When hexagonal TiPt₂Ga intermetallic (P6₃/mmc, No. 194) is calculated with PBEsol, the lowest optical phonon at the zone centre (negative if imaginary) is 47.13 cm⁻¹.

When trigonal aluminum tungsten oxide Al₂WO₆ (P3̄1m, No. 162) is calculated with PBEsol, the lowest optical phonon at the zone centre (negative if imaginary) is 261.1 cm⁻¹, the mean electronic relative permittivity is 5.326, the long-wavelength refractive index (mean over directions) is 2.308 and the birefringence (extraordinary less ordinary index) is 0.202.

We ran PET-OMat-S (machine-learned potential) on monoclinic PtPd₂Au intermetallic (C2/m, No. 12) and found that its lowest optical phonon at the zone centre (negative if imaginary) is 47.05 cm⁻¹.

When trigonal W₂Al intermetallic (P3̄m1, No. 164) is calculated with EAM (force field), the lowest optical phonon at the zone centre (negative if imaginary) is 118.5 cm⁻¹.